First-principles data

monoclinic CoGeSc2Si (C2/m) / DFT (r2SCAN) / shortest distance between two atoms: 2.252 Å